Ga<sub>4</sub>RhRu<sub>5</sub>Mn<sub>2</sub> (space group Cm), +1% (010) biaxial strain by GGA-PBEsol (remark: not the ground state) -> maximum first-shell bond length around ruthenium 3.031 Å, perpendicular strain ε<sub>⊥</sub> along the (010) normal -0.944 %
CoRu<sub>8</sub>Nb<sub>2</sub>Ta (space group Cm), -0.5% (001) biaxial strain by r²SCAN -> maximum first-shell bond length around ruthenium 2.781 Å, perpendicular strain ε<sub>⊥</sub> along the (001) normal 0.336 %